HSE gives an arsenic interstitial (As(i)) in monoclinic BiSbTe3 (P2/m) (chemically ordered alloy) a shortest As–Te bond length, q = +3 of 2.66 Å and a shortest As–Te bond length, q = -1 of 2.57 Å.